* Ta2NbNi3Al6 (space group Cm), neutral Al vacancy (site 1 of 6), 36-atom cell, from the pure elements: vdW-DF2 (remark: doubtful: it includes the strain energy of another functional's geometry) defect formation energy 0.95 eV